monoclinic rubidium yttrium indium sulfide (Rb3Y2InS6) (C2/m) / r2SCAN+rVV10 / electron DOS effective mass: 2.9 m_0 / CB effective density of states at 300 K: 1.2e+20 cm^-3 / splitting between the lowest and second-lowest conduction bands: 0.83 eV / valence-band hole effective mass: 1.7 m_0 / effective hole mass for density of states calculations: 2.6 m_0 / NV (300 K): 1e+20 cm^-3